We ran PBE on the (100) surface plane of W3Ge2Si4 in Fmm2, No. 42 (9.2 Å thick) and found that its DOS near EF (about ±0.2 eV) is 0.561 states/eV per atom.